| Compound | Space group | Theory | ε_1 at 633 nm | ε_2 at 633 nm |
|---|---|---|---|---|
| Y4MgSe5 | No. 87 | r²SCAN | -4.3 | 3.5 |